{"formula": "Sc₄AgNi₂Cd", "sg": "R3̄m, No. 166", "case": "on the lattice of Sc4AgNi2Zn", "xc": "PBEsol", "second-order elastic constant C33 [GPa]": 173.1, "second-order elastic constant C44 [GPa]": 31.43, "ν_VRH": 0.371, "longitudinal wave speed c_L in a polycrystal [km/s]": 5.130, "aggregate shear-wave velocity V_S [km/s]": 2.321, "θ_D from elastic constants [K]": 303.4}
{"formula": "C14H10", "sg": "P21", "xc": "HSE06+D3(BJ)", "calculated E_g (direct) [eV]": 3.665}
{"formula": "KLaSn₂O₆", "sg": "I4̄2m, No. 121", "case": "+2% biaxial strain in the (001) plane, other dimensions held", "xc": "HSE06@PBE", "calculated band gap [eV]": 2.85}
{"formula": "ordered Ta₀.₅Nb₀.₅W", "sg": "Fm3̄m, No. 225", "xc": "r²SCAN", "cell volume per atom [Å3/atom]": 16.8}
{"formula": "InGaNSb", "sg": "P3m1, No. 156", "xc": "LDA", "formation energy per atom [eV atom⁻¹]": 0.03}
{"formula": "ScZrP₂", "sg": "P4/mmm, No. 123", "xc": "r²SCAN", "near-Fermi-level density of states (DOS, window half-width ≈ 0.2 eV) [states/eV per atom]": 0.328, "average Fermi velocity [10⁵ m/s]": 7.308}
{"formula": "WInOBr₄", "sg": "C2/m, No. 12", "xc": "rev-vdW-DF2", "cell parameter a [Å]": 12.94, "unit-cell parameter b [Å]": 3.808, "c-axis length [Å]": 7.720, "mass per unit volume [g/cc]": 5.827, "⟨d_NN⟩ [Å]": 2.459, "angle β between the conventional lattice vectors a and c [degrees]": 108.1}
{"formula": "C₁₃H₁₀N₄O₅", "sg": "C2, No. 5", "case": "at 1.5 GPa", "xc": "rVV10", "calculated E_g (direct) [eV]": 1.617}
{"formula": "ScSb₃Se₄Te₂", "case": "freestanding sheet, +2% uniaxial strain in its plane, at right angles to a shortest lattice vector", "xc": "HSE06", "calculated band gap [eV]": 1.34}
{"formula": "ordered GeS₀.₈Se₀.₂", "sg": "I4/m, No. 87", "xc": "PET-OMat-S (machine-learned potential)", "remark": "without LO-TO splitting", "maximum zone-center phonon frequency (no LO-TO splitting) [cm⁻¹]": 202}
{"formula": "ordered InAs₀.₃₇₅Sb₀.₆₂₅", "sg": "C222, No. 21", "case": "-2.4% uniaxial strain along [100]", "xc": "r²SCAN", "calculated band gap [eV]": 0.00}
{"formula": "BaCa3Ge4O12", "sg": "Pm", "xc": "PBEsol", "remark": "doubtful", "harmonic mean of the directional hole effective masses [m0]": 2.077}
{"formula": "Mg₃CdZn₂Te₆", "sg": "Cm, No. 8", "xc": "HSE06", "mass per unit volume [g/cc]": 4.630, "⟨d_NN⟩ [Å]": 2.722, "cell parameter a [Å]": 16.70, "unit-cell parameter b [Å]": 4.488, "c-axis length [Å]": 10.74, "angle β between the conventional lattice vectors a and c [degrees]": 105.5}
{"formula": "Sc3SnN2", "sg": "P63/mmc", "case": "at 6 GPa", "xc": "r²SCAN", "remark": "doubtful", "extinction coefficient k at 589 nm": 2.963}
{"formula": "Sr4MgZnSb4", "sg": "Cm", "case": "+0.75% biaxial strain in the (001) plane", "xc": "r²SCAN", "electron band mass [m0]": 0.30}
{"formula": "NbRu5C4", "sg": "P4/mmm", "xc": "r2SCAN+SOC", "remark": "doubtful", "near-Fermi-level density of states (DOS, window half-width ≈ 0.2 eV) [states/eV per atom]": 0.584}